Compound, System, Method, Remark, Result
amorphous SiO2 with 4.1 OH/nm², "MoCl5 adsorbed on a full inhibitor layer of benzotriazole (bound by benzotriazole + OH* → C6H4N3* + H2O; 2.1 per nm²), 10 Pa gas pressure, 1.45 nm² cell", transition-state theory on optB88-vdW//r²SCAN+rVV10, not checked against measurements; one patch of a glass that a learned potential made; the slab has a lower form; with estimated vibrations, "log10 of the equilibrium fractional coverage by the intact molecule, ignoring reactions (400 °C) -5.7"
a-HfO2 (F coverage: 6.7 nm⁻²), "aniline adsorbed, 10 Pa gas pressure, 1.19 nm² cell", transition-state theory on rev-vdW-DF2//r²SCAN+rVV10, not checked against measurements; includes a rearrangement of the surface; one patch of a glass that a learned potential made; the slab has a lower form, "log10 of the equilibrium fractional coverage by the intact molecule, ignoring reactions (250 °C) -1.4"
clean (110) facet of W, "H2O adsorbed on a full inhibitor layer of hexafluoroacetylacetone (enol) (bound by Hhfac → C5HO2F6* + ½ H2; 2.0 per nm²), 10 Pa gas pressure, 1.48 nm² cell", transition-state theory on r²SCAN+rVV10, this method missed its lab check on layers' densities and losses, "log10 of the equilibrium fractional coverage by the intact molecule, ignoring reactions (250 °C) -1.6"
clean (110) facet of Mo, "bis(cyclopentadienyl)dihydridomolybdenum adsorbed on a full inhibitor layer of bis(dimethylamino)dimethylsilane (bound by SiMe2(NMe2)2 → SiC6H17N2* + ½ H2; 2.0 per nm²), 10 Pa gas pressure, 1.54 nm² cell", transition-state theory on r²SCAN+rVV10, not checked against measurements; with estimated vibrations, "log10 of the equilibrium fractional coverage by the intact molecule, ignoring reactions (250 °C) -7.0"
clean (111) facet of Ir, "H2 adsorbed, 10 Pa gas pressure, 1.02 nm² cell", transition-state theory on r²SCAN+rVV10, -, "log10 of the equilibrium fractional coverage by the intact molecule, ignoring reactions (250 °C) -6.1"
amorphous Ta2O5 with 4.7 OH per nm², "Hf(NO3)4 adsorbed, 1.27 nm² cell, gas at 10 Pa", transition-state theory on rev-vdW-DF2//r²SCAN+rVV10, not checked against measurements; one patch of a glass that a learned potential made; the slab has a lower form, "log10 of the equilibrium fractional coverage by the intact molecule, ignoring reactions (250 °C) 0.0"
bare TiN(100), "tricarbonyl(trimethylenemethane)ruthenium adsorbed on a full inhibitor layer of 1,2,4-triazole (bound by triazole → C2H2N3* + ½ H2; 5.6 per nm²), 1.78 nm² cell, gas at 10 Pa", transition-state theory on r²SCAN+rVV10, not checked against measurements; with estimated vibrations, "log10 of the equilibrium fractional coverage by the intact molecule, ignoring reactions (250 °C) -8.2"
"AlN(0001) fully covered by NH2 and NH3 in a 3:1 ratio, one per top Al site", "dichlorobis(cyclopentadienyl)hafnium adsorbed, 10 Pa gas pressure, 1.00 nm² cell", transition-state theory on r²SCAN+rVV10, not checked against measurements; the polar slab has an unscreened field, "log10 of the equilibrium fractional coverage by the intact molecule, ignoring reactions (250 °C) -7.3"
clean (0001) facet of Ru, "bis(cyclopentadienyl)ruthenium adsorbed, 10 Pa gas pressure, 1.01 nm² cell", transition-state theory on optB88-vdW//r²SCAN+rVV10, not checked against measurements; crowded by its periodic images; the adsorbed molecule has a nearly broken bond, "log10 of the equilibrium fractional coverage by the intact molecule, ignoring reactions (250 °C) 0.0"
amorphous Si3N4 with 4.3 NH2 and 4.3 NH per 100 Å² of surface, "tricarbonyl(2,3-dimethylbutadiene)ruthenium adsorbed, 10 Pa gas pressure, 1.16 nm² cell", transition-state theory on rev-vdW-DF2//r²SCAN+rVV10, not checked against measurements; one patch of a glass that a learned potential made; the slab has a lower form, "log10 of the equilibrium fractional coverage by the intact molecule, ignoring reactions (250 °C) -8.4"
hydroxylated monoclinic ZrO2(-111) with 4.5 bridging OH nm⁻², "tetrakis(dimethylamido)hafnium adsorbed on a full inhibitor layer of aniline (bound by aniline + OH* → C6H6N* + H2O; 2.3 per nm²), 10 Pa gas pressure, 1.33 nm² cell", transition-state theory on rev-vdW-DF2//r²SCAN+rVV10, not checked against measurements; it binds more strongly between the inhibitors; rates may be too high at low temperature; with estimated vibrations, "log10 of the equilibrium fractional coverage by the intact molecule, ignoring reactions (250 °C) -8.1"
amorphous-like RuO2 layer on Ru(0001) with 3.8 surface OH per nm² (modelling Ru's native oxide), "(dimethylamino)trimethylsilane adsorbed, 10 Pa gas pressure, 1.57 nm² cell", transition-state theory on r²SCAN+rVV10, not checked against measurements; includes a change of the surface's moments; includes a rearrangement of the surface; one patch of a glass that a learned potential made, "log10 of the equilibrium fractional coverage by the intact molecule, ignoring reactions (250 °C) -1.5"
amorphous Al2O3 with 7.2 OH/nm², "tricarbonyl(trimethylenemethane)ruthenium adsorbed on a full inhibitor layer of acetic acid (bound by AcOH + OH* → C2H3O2* + H2O; 5.4 per nm²), 10 Pa gas pressure, 1.11 nm² cell", transition-state theory on optB88-vdW//r²SCAN+rVV10, not checked against measurements; one patch of a glass that a learned potential made; the reference layer relaxed to a lower form; the slab has a lower form; with estimated vibrations, "log10 of the equilibrium fractional coverage by the intact molecule, ignoring reactions (250 °C) -7.7"
bare Cu(111), "(cyclopentadienyl)tris(dimethylamido)hafnium adsorbed on a full inhibitor layer of hexanethiol (bound by HexSH → C6H13S* + ½ H2; 6.1 per nm²), 1.48 nm² cell, gas at 10 Pa", transition-state theory on r²SCAN+rVV10, not checked against measurements; with estimated vibrations, "log10 of the equilibrium fractional coverage by the intact molecule, ignoring reactions (250 °C) -11.3"
bare C54-TiSi2(001) slab, "tetrakis(dimethylamido)hafnium adsorbed on a full inhibitor layer of acetic acid (bound by AcOH → C2H3O2* + H*; 3.2 per nm²), less one molecule per cell,, 10 Pa gas pressure, 1.57 nm² cell", transition-state theory on r²SCAN+rVV10, not checked against measurements; the slab has a lower form; with estimated vibrations, "log10 of the equilibrium fractional coverage by the intact molecule, ignoring reactions (250 °C) -4.4"
Cu2O(100) with 5.6 bridging OH per nm² (a model of copper's native oxide), "TiCl4 adsorbed, 1.43 nm² cell, gas at 10 Pa", transition-state theory on r²SCAN+rVV10, not checked against measurements; includes a rearrangement of the surface, "log10 of the equilibrium fractional coverage by the intact molecule, ignoring reactions (250 °C) -0.6"
"θ-TaN(0001), with a full layer of NH in the places of the next N", "H2 adsorbed, 10 Pa gas pressure, 0.89 nm² cell", transition-state theory on rev-vdW-DF2//r²SCAN+rVV10, not checked against measurements; its electronic state is in doubt, "log10 of the equilibrium fractional coverage by the intact molecule, ignoring reactions (250 °C) -7.9"